Calculated properties

HfZrTiGeO8 [I-4]
functional: PBEsol+U
remark: doubtful: it includes the strain energy of another functional's geometry
energy of mixing from HfZrGe2O8 and HfZrTi2O8 in the I-4 structure: -8.100 meV/atom